First-principles data

Calculations on Ga2CaGe2O8 (space group P-1) with r²SCAN yield a r2SCAN electronic dielectric constant of 3.27.